Simulation summary

| Crystal | System | Theory | Remark | one-third of the trace of the ¹H hyperfine tensor [MHz] | ¹H hyperfine interaction along the principal axis of weakest coupling [MHz] | ¹H HFCC (intermediate-magnitude principal component) [MHz] | Largest-magnitude principal value of the ¹H hyperfine tensor [MHz] |
|---|---|---|---|---|---|---|---|
| amorphous InGaZnO4 of low density (5.24 g/cm³) | H atom (neighbours Ga at 1.72 Å (which has 4 O), Zn at 1.74 Å (3 O); nearest O at 2.48 and 2.61 Å) at an O vacancy holding one H (charge 0; as H on metal; the missing O was bonded to 2 Ga and 1 Zn; nearest metals Ga at 1.7 Å, Zn at 2.0 Å, Ga at 2.3 Å, Zn at 3.0 Å and Zn at 3.4 Å) | r2SCAN meta-GGA | not checked against measurements; a learned potential made the glass; it may ionize in a larger cell; this form is never the stable one in HSE06 | 10.9 | 9.8 | 10.1 | 12.8 |
| amorphous-phase Ga₂O₃ | H atom (neighbours Ga at 1.56 Å (which has 3 O); nearest O at 2.41 and 2.62 Å) at an O vacancy holding one H (charge 0; as H on metal; the missing O was bonded to 3 Ga; nearest metals Ga at 1.8 Å, Ga at 2.3 Å, Ga at 2.8 Å, Ga at 3.1 Å and Ga at 3.6 Å) | HSE06 on r2SCAN geometries | not checked against measurements; a learned potential made the glass; this form is never the stable one in HSE06 | 3.3 | 2.4 | 2.5 | 5.2 |
| amorphous indium zinc oxide with an atomic In:Zn ratio of 1:5 | H atom (neighbours Zn at 1.69 Å (which has 3 O), Zn at 1.76 Å (4 O); nearest O at 2.41 and 2.55 Å) at an O vacancy with one H 2.7 Å away (charge 0; as H on metal; the missing O was bonded to 1 In and 2 Zn; the metals nearest to the vacant site are In at 1.7 Å, Zn at 2.2 Å, Zn at 2.5 Å, Zn at 2.6 Å and Zn at 3.1 Å) | HSE06 on r2SCAN geometries | not checked against measurements; a learned potential made the glass; this form is never the stable one in HSE06 | 56.7 | 55.0 | 55.3 | 59.9 |
| amorphous indium zinc oxide with an atomic In:Zn ratio of 1:2 | H atom (neighbours Zn at 1.75 Å (which has 5 O), Zn at 1.77 Å (4 O); nearest O at 2.44 and 2.54 Å) at an O vacancy with one H 2.0 Å away (charge 0; as H on metal; the missing O was bonded to 2 In and 2 Zn; the metals nearest to the vacant site are Zn at 1.9 Å, In at 2.0 Å, In at 2.2 Å, Zn at 3.0 Å and Zn at 3.3 Å) | LAK on r2SCAN geometries | not checked against measurements; a learned potential made the glass; it may ionize in a larger cell; this form is never the stable one in HSE06 | 112 | 110 | 111 | 115 |